Computed values

Task: estimate the rev-vdW-DF2 result for CHCCHCHCCH adsorbed on Mo(111).
Answer: zero-point energy change on adsorption -0.03 eV, net Bader charge on the adsorbate -2.76 e, work function change on adsorption (one adsorbate per 1.2 nm²) -0.23 eV and highest harmonic wavenumber of the adsorbate 3037 cm-1